Simulation summary

Formula	Symmetry	Method	B$_{0}$ [GPa]
Mg$_{2}$Ga$_{2}$S$_{2}$Se$_{3}$	#164	rVV10	40
ordered Si$_{0.5}$Ge$_{0.5}$	#24	PBEsol	81